W2S3Te, Nb substituting for W (next to 5 S and 1 Te) in a sheet, 1 in 12; HSE06 (remark: doubtful: it includes the strain energy of another functional's geometry); ΔE_sub: -0.76 eV
trigonal TiPt₂S₂Se₄ in P3̄m1, point defect P_Se (site 1 of 2), sublattice concentration 1/16; rVV10; ΔE_sub: 0.58 eV
trigonal Sc₂GeSb₂Te₇ in P3̄m1, point defect P_Te (next to 3 Sc), sublattice concentration 1/21; vdW-DF3-opt1 (remark: doubtful: it includes the strain energy of another functional's geometry); ΔE_sub: 1.07 eV
rhombohedral Cd₃Zn₄Se₇ in R3, point defect In_Cd, sublattice concentration 1/6; r2SCAN+D4 (remark: doubtful: it includes the strain energy of another functional's geometry); ΔE_sub: 1.25 eV
ScAlO₃ perovskite in Pnma, point defect S_O (site 2 of 2), sublattice concentration 1/24; HSE06; ΔE_sub: 5.63 eV
chalcopyrite ZnSiAs₂, point defect Ir_Si, sublattice concentration 1/8; AM05 (remark: doubtful: it includes the strain energy of another functional's geometry); ΔE_sub: 1.63 eV
Ge6Si5C in Pm, P substituting for Ge (site 2 of 6), 1 in 12; r²SCAN; ΔE_sub: -0.11 eV
tetragonal TiCu₄ZnAl₂ in P4/mmm, point defect Ga_Zn, sublattice concentration 1/4; SG4 (remark: doubtful: it includes the strain energy of another functional's geometry); ΔE_sub: 0.03 eV
orthorhombic Ba₂CdAsBi in Cmc2₁, point defect Ge_As, sublattice concentration 1/6; r²SCAN; ΔE_sub: 1.81 eV
orthorhombic PdAg₅ in Cmmm, point defect Au_Pd, sublattice concentration 1/6; SevenNet-l3i5 (machine-learned potential); ΔE_sub: 0.11 eV
double perovskite Ba₂YSbO₆ in Fm3̄m, point defect Er_Y, sublattice concentration 1/4; PET-OMat-S+D3(BJ) (machine-learned potential); ΔE_sub: -0.14 eV
trigonal TaMoC₂ in P3, point defect Zr_Ta (site 1 of 3), sublattice concentration 1/9; PBEsol; ΔE_sub: 0.60 eV